DFT results

We ran SCAN on Zr₆TiTe₂ [P6̄2m, No. 189] and found that its volume is 21.9 Å³ per atom.